Calculated properties

Within r²SCAN+rVV10, U3Ni3Sb4 in I-43d (remark: the magnetic order is undecided) is found to have a total magnetic moment per atom of 0.2 μB per atom.

tetragonal Nb4SeS in P4mm was studied in r²SCAN, where its calculated density equals 7.18 g cm⁻³, its energy relative to competing phases equals 22 meV/atom, its E_coh equals 5.89 eV/atom and its density of states at the Fermi energy equals 0.57 per eV per atom.

Within r²SCAN, cubic VMnCo2 in Fm-3m is found to have a total magnetic moment per atom of 1.5 μB per atom.

Sr3GeSi2O9 in C2/c was studied in r²SCAN+rVV10, where its modulus of elasticity in shear equals 43 GPa and its modulus of elasticity equals 110 GPa.

MnP-type IrSi was studied in r²SCAN, where its transport spin polarization (negative if minority spins dominate) equals 0.00 %, its smallest principal plasma frequency equals 1.84 eV, its largest principal plasma frequency equals 5.66 eV, its resistivity scaling figure of merit ρ0 × λ equals 17.1 10⁻¹⁶ Ω m², its (ρλ)_min (best transport axis) equals 8.2 10⁻¹⁶ Ω m² and its worst-axis ρλ product equals 67.6 10⁻¹⁶ Ω m².

Within HSE06, WF6 in Pnma is found to have a calculated minimum direct band gap of 6.96 eV.

triclinic NaZn6Mo16TcO56 in P1 was studied in r²SCAN, where its modulus of elasticity in shear equals 13 GPa and its modulus of elasticity equals 30 GPa.

Within r²SCAN, rhombohedral Ru5Os3PdPt in R3m is found to have a calculated band-gap energy of 0.0 eV.

Within r²SCAN, orthorhombic PdPtHg2 in Cmcm is found to have a cell volume per atom of 18 Å³ per atom.

The (001) surface of Hf3Os2Bi2 in I4/mmm was studied in r²SCAN, where its vacuum work function equals 4.1 eV.

Within r²SCAN, hexagonal Zr6Pb3C4(0001) in P-6m2 is found to have a vacuum work function of 3.4 eV.

Within derived from HSE06, and from the study of a defect (r²SCAN, against HSE06's band edges, with one trapped carrier's self-interaction removed), In at the Cd position in orthorhombic MgCd2Te3 in Imm2 is found to have an E_f(ionized donor, EF = E_CBM) of 1.07 eV.

tetragonal SrMgC4 in P42/nnm was studied in HSE06 with spin-orbit coupling where it matters, at 300 K, where its electron density-of-states effective mass (HSE06) equals 0.96 mₑ.

trigonal Zr2B3Bi in P-3m1 was studied in r²SCAN+rVV10, where its total magnetic moment per atom equals 0.0 μB per atom.

Within GGA-PBEsol, tetragonal SrGeN2 in I-42d is found to have a total magnetic moment per atom of 0.0 μB per atom.

Within r²SCAN, Ni2Ir3Ga3 in P4/mmm is found to have a formation enthalpy of -0.2 eV/atom.

rhombohedral Mg2Ti3N2(0001) in R-3m was studied in r²SCAN (remark: on (0001), nearest to Mg), where its r2SCAN E_act for surface dissociation of H2O (gas-phase initial state) equals 0.23 eV, its DFT-r2SCAN reaction barrier for H2O dissociation from the adsorbed molecular precursor equals 0.63 eV and its ETS for H2O dissociation in r2SCAN equals 0.23 eV.

Within r²SCAN+rVV10, monoclinic KIrTe3 in P21/m is found to have a calculated density of 6.64 g cm⁻³, an energy relative to competing phases of 116 meV/atom, an E_coh of 3.71 eV/atom and a density of states at the Fermi energy of 0.23 per eV per atom.

Within r²SCAN, triclinic K3CaMg5Al3P8 in P1 is found to have a cell volume per atom of 23 Å³ per atom.

trigonal Li7ZnP in P3m1 was studied in r²SCAN, where its calculated density equals 1.82 g cm⁻³, its energy relative to competing phases equals 56 meV/atom, its E_coh equals 2.11 eV/atom and its density of states at the Fermi energy equals 0.12 per eV per atom.

orthorhombic SiC in Pbam was studied in r²SCAN, without spin-orbit coupling, over all directions, where its CBM effective mass equals 0.49 mₑ. Experiment gives SiC (phase not stated) an electron mass of 0.6 m_e (mean value).

monoclinic Sc6N5F in C2/m was studied in r²SCAN, where its cell volume per atom equals 12 Å³ per atom.

rhombohedral RaB2O4 in R3c was studied in r²SCAN+rVV10, where its cell volume per atom equals 14 Å³ per atom.

ilmenite-type MgGeO3 in R-3 was studied in r²SCAN+rVV10, where its calculated density equals 5.00 g cm⁻³, its energy relative to competing phases equals 0 meV/atom and its E_coh equals 5.29 eV/atom. In experiments on MgGeO3 (R-3), the density is 4.97 g/cm³ (ilmenite).